Calculated properties

Calculations on Rb6I2Br3 in C2/m, #12 with r2SCAN+rVV10 yield an average Bader volume per Rb atom of 33.8 Å3, an average Bader volume per I atom of 65.0 Å3 and an average Bader volume per Br atom of 51.3 Å3.

Calculations on CaNiC2 in Amm2, #38 with r²SCAN yield an average Bader volume per Ca atom of 12.1 Å3, an average Bader volume per Ni atom of 13.7 Å3 and an average Bader volume per C atom of 12.0 Å3.

With r²SCAN, we obtain for CaNiIn4 in Cmcm an average Bader volume per Ca atom of 15.0 Å3, an average Bader volume per Ni atom of 17.2 Å3 and an average Bader volume per In atom of 25.5 Å3.

Calculations on Cs2CaYbAs2 in P-4m2, #115 with r2SCAN+rVV10 yield an average Bader volume per Cs atom of 41.7 Å3, an average Bader volume per Ca atom of 15.5 Å3, an average Bader volume per Yb atom of 20.2 Å3 and an average Bader volume per As atom of 48.1 Å3.

With r²SCAN, we obtain for Y7AsP5 in Cmcm, #63 an average Bader volume per Y atom of 16.8 Å3, an average Bader volume per As atom of 38.4 Å3 and an average Bader volume per P atom of 31.1 Å3.

With r²SCAN, we obtain for FeNi in C2/m an average Bader volume per Fe atom of 10.8 Å3 and an average Bader volume per Ni atom of 11.6 Å3.

With r2SCAN+rVV10, we obtain for ordered ThSb0.8As0.2 in R-3m, #166 an average Bader volume per Th atom of 25.3 Å3, an average Bader volume per Sb atom of 38.0 Å3 and an average Bader volume per As atom of 30.9 Å3.

With r²SCAN, we obtain for Sc2CuAl8 in P4/mmm, #123 an average Bader volume per Sc atom of 11.5 Å3, an average Bader volume per Cu atom of 26.5 Å3 and an average Bader volume per Al atom of 16.8 Å3.

Calculations on maricite-type NaFePO4 with r2SCAN+U yield an average Bader volume per Na atom of 7.9 Å3, an average Bader volume per Fe atom of 10.3 Å3, an average Bader volume per P atom of 2.8 Å3 and an average Bader volume per O atom of 14.2 Å3.

With r²SCAN, we obtain for YCuZnP2 in P3m1, #156 an average Bader volume per Y atom of 14.6 Å3, an average Bader volume per Cu atom of 13.7 Å3, an average Bader volume per Zn atom of 13.1 Å3 and an average Bader volume per P atom of 23.6 Å3.

Calculations on K2Mo2O5(C2O4)2·2H2O in P2_1/c, #14 with r2SCAN+U+rVV10 yield an average Bader volume per K atom of 19.2 Å3, an average Bader volume per Mo atom of 9.2 Å3, an average Bader volume per H atom of 1.6 Å3, an average Bader volume per C atom of 5.3 Å3 and an average Bader volume per O atom of 16.5 Å3.

Calculations on Ca4CdSe5 in R-3m, #166 with r2SCAN+rVV10 yield an average Bader volume per Ca atom of 13.7 Å3, an average Bader volume per Cd atom of 18.0 Å3 and an average Bader volume per Se atom of 35.7 Å3.

With r2SCAN+rVV10, we obtain for C11H21AlO6 in P-1, #2 an average Bader volume per Al atom of 4.1 Å3, an average Bader volume per H atom of 7.1 Å3, an average Bader volume per C atom of 8.9 Å3 and an average Bader volume per O atom of 15.1 Å3.

With r2SCAN+rVV10, we obtain for Sc3In3TiSe8 in R-3m, #166 an average Bader volume per Sc atom of 10.8 Å3, an average Bader volume per In atom of 26.4 Å3, an average Bader volume per Ti atom of 10.1 Å3 and an average Bader volume per Se atom of 31.7 Å3.

Calculations on YSc2Ga6 in P6/mmm with r²SCAN yield an average Bader volume per Y atom of 15.7 Å3, an average Bader volume per Sc atom of 12.5 Å3 and an average Bader volume per Ga atom of 21.0 Å3.

With r2SCAN+rVV10, we obtain for AgTe2 in Pa-3, #205 an average Bader volume per Ag atom of 19.9 Å3 and an average Bader volume per Te atom of 32.2 Å3.

Calculations on TlErS2 in R-3m, #166 with r2SCAN+rVV10 yield an average Bader volume per Tl atom of 28.9 Å3, an average Bader volume per Er atom of 14.8 Å3 and an average Bader volume per S atom of 28.4 Å3.

Calculations on Cs3PaSn2Te6 in C2/m, #12 with r2SCAN+rVV10 yield an average Bader volume per Cs atom of 40.8 Å3, an average Bader volume per Pa atom of 22.7 Å3, an average Bader volume per Sn atom of 26.6 Å3 and an average Bader volume per Te atom of 47.3 Å3.

Calculations on YPt2Au in P4/mmm, #123 with r²SCAN yield an average Bader volume per Y atom of 12.5 Å3, an average Bader volume per Pt atom of 19.9 Å3 and an average Bader volume per Au atom of 19.1 Å3.

Calculations on U2CoC2H in Immm, #71 with r²SCAN yield an average Bader volume per U atom of 17.5 Å3, an average Bader volume per Co atom of 12.3 Å3, an average Bader volume per C atom of 11.8 Å3 and an average Bader volume per H atom of 4.3 Å3.

With r²SCAN, we obtain for MnPt2Al8 in Immm, #71 an average Bader volume per Mn atom of 17.0 Å3, an average Bader volume per Pt atom of 35.4 Å3 and an average Bader volume per Al atom of 9.9 Å3.

Calculations on CuInSiS4 in I-4, #82 with r²SCAN yield an average Bader volume per Cu atom of 14.1 Å3, an average Bader volume per In atom of 18.6 Å3, an average Bader volume per Si atom of 5.8 Å3 and an average Bader volume per S atom of 28.5 Å3.

Calculations on YMgAu6 in C2/m, #12 with r²SCAN yield an average Bader volume per Y atom of 13.5 Å3, an average Bader volume per Mg atom of 5.8 Å3 and an average Bader volume per Au atom of 21.6 Å3.

With r2SCAN+rVV10, we obtain for Cs2RbGaSb2 in Ibam, #72 an average Bader volume per Cs atom of 44.4 Å3, an average Bader volume per Rb atom of 30.0 Å3, an average Bader volume per Ga atom of 20.5 Å3 and an average Bader volume per Sb atom of 54.1 Å3.